Computed values

| Crystal | Space group | Case | Theory | Remark | Work function [eV] |
|---|---|---|---|---|---|
| Zr5Ru4Cu(110) | P4/mmm, no. 123 | 6.8 Å film | HSE | - | 4.20 |
| ZrIrP | P-62m | (10-10) surface, 11.0 Å film | r²SCAN | - | 3.20 |
| Au2Ag3(010) | Immm, no. 71 | 8.2 Å film | GGA-PBEsol | - | 4.61 |
| Pt3Ni4 | Immm | (010) surface, 3.6 Å film | WC | - | 4.90 |
| iron(II) carbodiimide(11-20) | P63/mmc, no. 194 | 7.6 Å film | GGA-PBEsol | not the ground state | 4.49 |
| MgAuSb(110) | F-43m, no. 216 | 13.7 Å film | LDA | - | 4.26 |
| CaGaAl2(001) | Pnma, no. 62 | 16.9 Å film | HSE | - | 3.70 |
| IrRh8(001) | I4/mmm, no. 139 | 5.7 Å film | HSE | - | 5.04 |
| VAlO3(100) | P21/m, no. 11 | 9.8 Å film | GGA-PBEsol | not the ground state | 4.60 |
| FeTi2Si2 | P4/mbm | (100) surface, 6.0 Å film | r²SCAN | doubtful | 3.99 |
| SrMgAg | - | film, in (100) orientation,, about 8 Å thick (on the ordered crystal's own axes) | HSE | - | 3.27 |
| Y3Co2Sn3 | C2/m | (010) surface, 10.8 Å film | HSE | - | 4.31 |
| Ti2ZrMoTe8 | - | neutral Ti vacancy in a sheet, 24-atom cell | mBEEF | not the ground state | 5.49 |
| WRh3(10-11) | P63/mmc, no. 194 | 6.4 Å film | r²SCAN | - | 4.63 |
| Co4Pt3Ni(010) | Immm, no. 71 | 9.3 Å film | HISS | doubtful: the cells may be in different spin or electronic states, so their differences needn't come from the stated change | 4.69 |
| CaYSeS | R3m | (11-20) surface, 7.9 Å film | HISS | - | 2.37 |
| TiRh5Ga4(110) | P4/mmm, no. 123 | 8.3 Å film | HSE12s | - | 4.70 |
| Zr4ZnSb(101) | P4/mcc, no. 124 | 6.5 Å film | r²SCAN | - | 3.65 |
| LaCu2GaSn | P4/nmm | (100) surface, 8.7 Å film | HISS | doubtful: the cells may differ in a second way, such as a distortion that only some of them made, so their differences needn't come from the stated change | 4.15 |
| hafnium monosulfide(110) | I41md, no. 109 | 3.6 Å film | HLE16 | - | 3.69 |
| Ca6Sn2O | Fm-3m | (111) surface, 11.2 Å film | GGA-PBEsol | - | 3.37 |
| ScNi2Al2(100) | P4/nmm, no. 129 | 5.7 Å film | r²SCAN | - | 4.24 |
| Mn2IrAl(110) | F-43m, no. 216 | 8.3 Å film | LDA | - | 4.54 |
| Mg4In5Ga(101) | P4/mmm, no. 123 | 12.8 Å film | LDA | doubtful: the cells may differ in a second way, such as a distortion that only some of them made, so their differences needn't come from the stated change | 3.91 |
| IrCo2Pt | P4/nmm | (100) surface, 3.7 Å film | r²SCAN | - | 5.03 |
| TiV4Cr(010) | C2/m, no. 12 | 10.4 Å film | SCAN+rVV10 | - | 4.74 |
| TaNb2Co9 | - | (0001) film, about 12 Å thick (on the ordered crystal's own axes), with Pt for the outermost Co | SCAN+rVV10 | doubtful | 5.55 |
| Ni2AuIn(10-10) | P6mm, no. 183 | 10.2 Å film | HSE | - | 4.32 |
| TiRh3 | - | (111) film, about 13 Å thick | GGA-PBEsol | - | 4.79 |
| MgYRh | P-62m | (10-10) surface, 18.8 Å film | optB88-vdW | - | 3.15 |
| Mg2ScSn3 | Cmmm | (010) surface, 7.1 Å film | HSE | doubtful | 4.02 |
| CaMg5Sn6 | - | film, in (010) orientation,, about 14 Å thick ({110} on the underlying tetragonal axes), with Li for the outermost Mg | GGA-PBEsol | doubtful | 3.68 |